SnCdPbS$_3$ [#156] / HISS+SOC / calculated largest spacing between adjacent energy levels near the Fermi level: 0.859 eV / calculated energy separation between the highest filled and lowest empty states: 0.859 eV